DFT results

1. anatase TiO2 (space group I41/amd), N on O's site next to N on O's site, charge +1, spin 1/2, about Cs symmetry, nucleus: N with 1 N at 1.31 Å and 3 Ti at 2.05 to 2.23 Å, part of the defect and with the most spin: r2SCAN on HSE06 geometries (remark: this charge is never the stable one) C_Q(¹⁴N) -2.29 MHz, atomic spin population (Voronoi partitioning) 0.362 electrons
2. Al1 N1, Na_Al, charge 0, spin 1, about Cs symmetry, nucleus: N with 3 Al at 1.82 to 1.84 Å and 1 Na at 2.20 Å, 3.55 Å from the atom with the most spin: r2SCAN on HSE06 geometries C_Q(¹⁴N) -0.29 MHz, atomic spin population (Voronoi partitioning) 0.096 electrons